First-principles data

formula	space group	system	experimental value	theory	remark	K$_{0}$ [GPa]
Nb$_{5}$TaSi$_{4}$	No. 83	-	-	PBEsol	-	209
GaB$_{3}$Sb$_{3}$As	No. 25	-	-	PBEsol	-	93
SnSiC	No. 164	-	-	HSE06	-	108
Ag$_{2}$CaS$_{2}$	No. 164	-	-	PBEsol	-	71
Mn$_{4}$ZrSc	No. 216	-	-	HSE06	doubtful	71
SrO	No. 194	input structure: wurtzite (B4)	SrO (rock salt, Fm-3m): bulk modulus = 89.26 GPa (single crystal, 298 K, isothermal, ultrasonic pulse)	r2SCAN	-	75
VTaSe$_{5}$	No. 2	-	-	PET-MAD-S 1.6 (machine-learned potential)	-	50
InAlPSb	P2221	-	-	GAM	-	50